DFT-PBEsol predicts that HgIn3 [Pm-3m] has a net magnetization of 0.00 Bohr magnetons per atom.
r²SCAN+rVV10 gives trigonal Ir2AlSi2 [P-3m1] a net magnetization of 0.00 Bohr magnetons per atom.
r²SCAN+rVV10 predicts that tetragonal BaZrS3 has a net magnetization of 0.00 Bohr magnetons per atom.
DFT-r2SCAN gives rhombohedral YB2C [R-3m] a net magnetization of 0.00 Bohr magnetons per atom.
DFT-PBE predicts that tetragonal PdPtBi [I4/mmm] has a net magnetization of 0.00 Bohr magnetons per atom.
DFT-r2SCAN predicts that orthorhombic Nb2Pt3Sn3 [Imm2] has a net magnetization of 0.00 Bohr magnetons per atom.
DFT-r2SCAN predicts that BaO4H2 [Pccn] has a net magnetization of 0.00 Bohr magnetons per atom.
DFT-r2SCAN gives tetragonal Be2B2O5 [I-42m] a net magnetization of 0.00 Bohr magnetons per atom.
r²SCAN+rVV10 predicts that tetragonal Cu2ZnCl4 [I-42m] has a net magnetization of 0.00 Bohr magnetons per atom.
r²SCAN+rVV10 gives monoclinic Cs2TlSb3O6 [C2] a net magnetization of 0.00 Bohr magnetons per atom.
DFT-HSE06 gives LiLuO2 [I41/amd] a net magnetization of 0.00 Bohr magnetons per atom.
DFT-r2SCAN gives monoclinic LiZn2InO4 [Pc] a net magnetization of 0.00 Bohr magnetons per atom.
DFT-r2SCAN predicts that beta-K2SO4 has a net magnetization of 0.00 Bohr magnetons per atom.
r²SCAN+rVV10 predicts that tetragonal RbCaAg2Te4 [I4mm] has a net magnetization of 0.00 Bohr magnetons per atom.
DFT-r2SCAN gives tetragonal W9Al2Si [P42/mmc] a net magnetization of 0.00 Bohr magnetons per atom.
r²SCAN+D4 predicts that tetragonal CuScCl4 [I41/a] has a net magnetization of 0.00 Bohr magnetons per atom.